Computed values

bilayer of MoSSe (Se-Mo-S from the bottom) on MoSSe (S-Mo-Se from the bottom) with its upper layer shifted 1/6 of the cell's long diagonal from AbA AbA stacking, under a vertical pressure of 2 GPa, sites lettered from the bottom, anions in capitals, AbA BcB is at 1/3 by r2SCAN+rVV10 (remark: not checked against measurements) → energy (enthalpy) relative to AbA BcB stacking 75.46 meV per unit cell, interlayer spacing between the facing atomic planes 3.394 Å, electrostatic potential step (vacuum above minus below) -10.4 mV